DFT results

Formula & Space group & Case & Functional & Result \\
\hline
FrLiZnPo2 & I-4m2 & Sb substituting for Po, 1 in 10 & HSE06 & unit-cell parameter a 4.596 Å; lattice parameter c 16.47 Å; mean distance between the dopant and its 4 nearest neighbours 2.809 Å; relative change in volume per atom -0.412 % \\
MoNi5 & P-62m & V substituting for Mo, 1 in 6 & r²SCAN & unit-cell parameter a 4.354 Å; lattice parameter c 4.056 Å; mean distance between the dopant and its 12 nearest neighbours 2.499 Å; relative change in volume per atom -0.683 % \\
TiVWSi$_6$ (titanium vanadium tungsten silicide) & P2 & - & r²SCAN & unit-cell parameter a 4.619 Å; lattice parameter b 6.412 Å; lattice parameter c 4.639 Å \\
CoAgAl & I4mm & - & r²SCAN & unit-cell parameter a 2.892 Å; lattice parameter c 9.735 Å; D$_{calc}$ 7.904 g/cm^3; mean nearest-neighbor separation 2.494 Å; min. internuclear distance 2.376 Å \\